Simulation summary

Crystal & Symmetry & System & Functional & Remark & Result \\
\hline
Au$_{2}$CoCuSn$_{2}$ & Immm, No. 71 & -1.5% uniaxial strain along [100] & PET-OMat-S (machine-learned potential) & not the ground state & lowest Γ-point phonon frequency excluding acoustic modes (imaginary reported as negative) 49.07 1/cm \\
CaTe$_{4}$Tl$_{2}$ & Cccm, No. 66 & - & HSE06 & - & theoretical smallest direct gap 0.638 eV \\
AgAlZr & I4mm, No. 107 & - & OFR2 & - & enthalpy of formation -0.29 eV per atom \\
MgPSbSi & Cc, No. 9 & - & MACE-MPA-0+D3(BJ) (machine-learned potential) & - & arithmetic mean of the Voigt and Reuss shear moduli 20.66 GPa; E$_{Hill}$ 56.39 GPa; highest Gamma-point phonon wavenumber of the calculated cell 451.7 1/cm; Poisson's ratio from the Hill-averaged bulk and shear moduli 0.365; longitudinal sound velocity v$_{l}$ (polycrystalline) 5.270 km/s; S-wave velocity of the polycrystalline material 2.431 km/s \\